PBE+D3(BJ) predicts that a two-dimensional crystal of VTiTe$_4$ in P2/m (number of layers: 1) has a near-Fermi-level density of states (DOS, window half-width ≈ 0.2 eV) of 0.557 states/eV per atom, a spin polarisation in the vicinity of the Fermi level of 30.02 % and a largest atomic spin magnetic moment of 1.282 μ_B.

DFT-LDA predicts that a (001) slab of ordered Zr$_{0.5}$Ti$_{0.5}$O$_2$ in P2/c (slab thickness = 5.2 Å) has an ionization potential of 6.5 eV.

PET-OMat-S (machine-learned potential) gives a two-dimensional crystal of Mo$_3$SeS$_5$ (remark: doubtful: the cell and its end members may not have kept one structure) an alloy formation energy referenced to the corresponding MoSe$_2$ and MoS$_2$ sheets of -0.253 meV atom⁻¹.

DFT (PBEsol) gives the (11-20) surface of L11 PtCo in R-3m (8.1 Å film) a net magnetic moment μ of 1.2 μ_B/atom.

WC gives the $\mathrm{Hg_{Ga}}$ defect in AlGaO$_3$ in R3c (substituted fraction x = 1/8) a net μ$_{spin}$ per cell of 1 μ_B and a largest atomic spin magnetic moment of 0.140 μ_B.

AM05 gives the $\mathrm{In_{Re}}$ defect in ReHgO$_3$ in Pm-3m (substituted fraction x = 1/8) a near-Fermi-level density of states (DOS, window half-width ≈ 0.4 eV) of 0.515 states/eV per atom.

DFT (PBE) gives the $\mathrm{Li_{Be}}$ defect in ZnBeO$_2$ in P3m1 (substituted fraction x = 1/9) a substitution energy of 2.1 eV.

PET-OMat-S (machine-learned potential) predicts that CsLiBr2 in P4/nmm has a ΔE$_f$ of -1.8 eV/atom.

PET-MAD-S 1.6 (machine-learned potential) predicts that PdTiSi$_2$ in Pmn2$_1$ has a Hill shear modulus of 48.70 GPa and a modulus of elasticity (Hill average) of 130.8 GPa.

PET-OMat-S (machine-learned potential) predicts that the $\mathrm{Br_{Te}}$ defect in Hf$_3$SSe$_4$Te in P3m1 (substituted fraction x = 1/4) (remark: doubtful: it includes the strain energy of another functional's geometry) has a substitution energy of -0.9 eV.

r2SCAN meta-GGA gives a (10-10) slab of PdMnGe in P-62m (slab thickness = 4.1 Å) a WF of 4.3 eV.

revTPSS predicts that the $\mathrm{B_{i}}^{0}$ defect in HfTi$_2$CN$_2$ in P3m1 (periodic cell with 24 atoms) has a near-Fermi-level density of states (DOS, window half-width ≈ 0.4 eV) of 0.336 states/eV per atom.

DFT (PBEsol) gives the $\mathrm{Fe_{Ni}}$ defect in orthorhombic NiGe (25% Fe-doped) a near-Fermi-level density of states (DOS, window half-width ≈ 0.4 eV) of 0.379 states/eV per atom, a spin polarisation in the vicinity of the Fermi level of -10.66 %, a net μ$_{spin}$ per cell of 0.765 μ_B and a largest atomic spin magnetic moment of 0.834 μ_B.

DFT (PBE) gives the (11-20) surface of NiCoSi4 in R-3m (7.6 Å film) a near-Fermi-level density of states (DOS, window half-width ≈ 0.2 eV) of 0.441 states/eV per atom.

DFT (PBE) gives a neutral Sr vacancy (10-fold site) in alpha-Sr3P2O8 in R-3m (52-atom cell) an average outward movement of the atoms coordinating the defect site of 0.113 angstrom and a largest displacement of a host atom of 0.387 angstrom.

r2SCAN meta-GGA gives the $\mathrm{Se_{Br}}$ defect in ordered AuBr$_{0.5}$I$_{0.5}$ in Amm2 (substituted fraction x = 1/8) (remark: doubtful: it includes the strain energy of another functional's geometry) a substitution energy of 1.1 eV.

PBE+D3(BJ) gives Cs5KTe2H2 in I4/mmm a ΔE$_f$ of -0.7 eV/atom.

DFT (PBEsol) predicts that the $\mathrm{V_{Ba}}^{0}$ defect in BaNa$_4$K in P-6m2 (36-atom simulation cell, with respect to the elemental phases) has an E$_f$ of 0.6 eV.

rVV10 predicts that ordered GeS$_{0.25}$Te$_{0.75}$ in Pm has a mean interatomic distance between tellurium and its 3 nearest neighbouring atoms of 2.865 angstrom.

DFT-LDA predicts that InAl$_2$YN$_4$ in Cmmm (remark: doubtful: it includes the strain energy of another functional's geometry) has an energy relative to the composition-weighted average of YAl$_3$N$_4$ and YIn$_3$N$_4$ in their Cmmm forms of 202.3 meV atom⁻¹.

DFT (PBE) predicts that the $\mathrm{C_{P}}$ defect in cubic Ca$_3$PCl$_3$ (substituted fraction x = 1/4) has a computed widest gap in the density of states around E$_F$ of 1.427 eV and a computed highest occupied to lowest unoccupied eigenvalue gap of 0.000 eV.

DFT (PBE) gives As substituting for S in BaNa2S2 in P-3m1 (1 in 12) a computed widest gap in the density of states around E$_F$ of 2.249 eV and a computed highest occupied to lowest unoccupied eigenvalue gap of 0.000 eV.

r²SCAN+rVV10 predicts that a (001) slab of Bi$_4$Ni$_3$ in C2/m (slab thickness = 16.3 Å) has a WF of 4.3 eV.

DFT (PBE) gives a (010) film of ZrO2 (about 10 Å thick, with S for the outermost O) a computed lowest direct band-gap energy E$_{dir}$ of 2.284 eV.